{"compound": "uncovered cubic TaN(100) in a distorted form", "system": "reaction Hf(NEtMe)4 → C12H31HfN4* + H* (by C-H scission, with the H going to the surface's N; Hf(NEtMe)4 = tetrakis(ethylmethylamido)hafnium), A = 1.54 nm² per cell", "method": "RPBE//r²SCAN+rVV10", "remark": "r2SCAN+rVV10 missed its lab check on barriers; a structure isn't fully relaxed; its electronic state is in doubt; the ideal slab's distortion is peculiar to this cell", "transition-state energy relative to the adsorbed state [eV]": 1.12, "TS energy relative to separated reactants [eV]": 1.54}
{"compound": "clean W(110)", "system": "reaction C6H5* + H2 → C6H6 + H* at a full inhibitor layer of C6H6 (bound by C6H6 → C6H5* + ½ H2; 2.7 per nm²), A = 1.48 nm² per cell", "method": "RPBE//r²SCAN+rVV10", "remark": "r2SCAN+rVV10 missed its lab check on layers' densities and losses; a lower path may exist; the saddle may be that of another motion", "transition-state energy relative to the adsorbed state [eV]": 0.72, "TS energy relative to separated reactants [eV]": 0.78, "highest barrier measured from an on-path minimum [eV]": 1.06}
{"compound": "OH-terminated amorphous HfO2 (6.7 OH nm⁻²)", "system": "reaction C3H7O* + H2O → iPrOH + OH* at a full inhibitor layer of isopropanol (bound by iPrOH + OH* → C3H7O* + H2O; 5.0 per nm²), A = 1.19 nm² per cell", "method": "rev-vdW-DF2//r²SCAN+rVV10", "remark": "r2SCAN+rVV10 missed its lab check on layers' densities and losses; an unconfirmed saddle; one patch of a glass that a learned potential made; the top comes before the co-reactant splits", "transition-state energy relative to the adsorbed state [eV]": 0.85, "TS energy relative to separated reactants [eV]": 0.10}
{"compound": "β-Si3N4(0001) with 6.0 OH and 6.0 NH per nm², carrying the product of O-H* + Ru(PhEt)(Et-chd) → O-Ru(PhEt)(Et-chd·H)*", "system": "reaction Ru(PhEt)(Et-chd·H)* + H2 → RuH(PhEt)* + Et-chd·H2, A = 1.50 nm² per cell", "method": "rev-vdW-DF2//r²SCAN+rVV10", "remark": "not checked against measurements; a lower path may exist; the slab has a lower form", "transition-state energy relative to the adsorbed state [eV]": 0.84, "TS energy relative to separated reactants [eV]": 0.75}
{"compound": "OH-terminated amorphous Al2O3 (7.2 OH nm⁻²)", "system": "reaction O-[C4H12NSi]* + MoO2(acac)2 → O-MoO(acac)2(O[C4H12NSi])* (MoO2(acac)2 = bis(acetylacetonato)dioxomolybdenum) at a full inhibitor layer of bis(dimethylamino)dimethylsilane (bound by SiMe2(NMe2)2 + H* → SiC4H12N* + C2H7N; 1.8 per nm²), A = 1.11 nm² per cell", "method": "HSE06-D3(BJ)//r²SCAN+rVV10", "remark": "not checked against measurements; crowded by its periodic images; one patch of a glass that a learned potential made; the slab has a lower form", "transition-state energy relative to the adsorbed state [eV]": 2.99}
{"compound": "Ge(100)-(2×1), with one H on each dimer atom", "system": "reaction MoCl5 → MoCl4* + Cl*, 1.28 nm² cell", "method": "rev-vdW-DF2//r²SCAN+rVV10", "remark": "r2SCAN+rVV10 missed its lab check on barriers; a lower path may exist; an electron probably moves on adsorption", "transition-state energy relative to the adsorbed state [eV]": 1.06}
{"compound": "Si(100)-(2×1), with one H on each dimer atom, carrying the product of Si-H* + Ru(C6H6)(chd) → Si-Ru(C6H6)(chd·H)*", "system": "reaction Ru(C6H6)(chd·H)* + H2 → Ru(chd·H)(H2)* + C6H6 (with the co-reactant's H-H bond parted), A = 1.18 nm² per cell", "method": "ωB97M-V//r²SCAN+rVV10", "remark": "not checked against measurements; a higher saddle may lie on the way; a lower path may exist", "transition-state energy relative to the adsorbed state [eV]": 1.20, "TS energy relative to separated reactants [eV]": 1.09}
{"compound": "OH-terminated a-MoO3 (4.1 OH/nm²) as a model for molybdenum native oxide", "system": "reaction O-H* + HfCl4 → O-HfCl3* + HCl at a full inhibitor layer of ethanol (bound by EtOH + OH* → C2H5O* + H2O; 3.4 per nm²), A = 1.46 nm² per cell", "method": "ωB97M-V//r²SCAN+rVV10", "remark": "not checked against measurements; from a constrained structure, not a true saddle; its electronic state is in doubt; one patch of a glass that a learned potential made", "transition-state energy relative to the adsorbed state [eV]": 1.04}